Task: estimate the r2SCAN result for ScHf$_{4}$TaGe$_{4}$ (#6).
Answer: density 11.08 g/cm³, energy above competing phases 35 meV/atom, cohesive energy 6.02 eV/atom and states at Fermi level 0.62 per eV per atom